DFT results

crystal, symmetry, system, theory, result
Fe-Ir-Pt-Ga compound FeIrPtGa, F-43m, -, r2SCAN+rVV10, N(E) within ~0.2 eV of E_F 0.743 states/eV per atom; mean Fermi velocity ⟨v_F⟩ 2.891 10⁵ m/s; spin polarisation in the vicinity of the Fermi level -49.73 %; highest spin magnetic moment among all atomic sites 3.320 Bohr magnetons
Tl4C2SeS5, C2, -, PET-MAD-S 1.6 (machine-learned potential), enthalpy of formation -0.2 eV/atom
H2MgF4, C2/m, -, rev-vdW-DF2, atomic volume 9 Å3/atom
scandium tin carbide Sc6Sn2C, P-3m1, -, SevenNet-0 (machine-learned potential), G_VRH 17.58 GPa; E_VRH 48.79 GPa; elastic stiffness c11 106.0 GPa; elastic stiffness c12 61.76 GPa; elastic stiffness c13 57.84 GPa; elastic stiffness c33 90.26 GPa
Cs-K-Au-Bi compound Cs3K2AuBi2, R-3m, -, DD-PBE0, calculated minimum direct band gap 1.253 eV
Co-Pd-Ni compound Co3PdNi2, P3m1, -, DFT (PBEsol), ρ_calc 9.867 g/cm3; mean nearest-neighbour (NN) spacing 2.440 Å; a 2.525 Å; lattice constant c 12.21 Å; average Pd-site bond length (12 nearest neighbors) 2.580 Å
MnHfF6, Fm-3m, spins parallel, LDA+U, highest spin magnetic moment among all atomic sites 4.678 Bohr magnetons
Mn-Fe-Ga compound MnFeGa, Pnma, -, DFT-LDA, net spin moment 1.6 μ_B/atom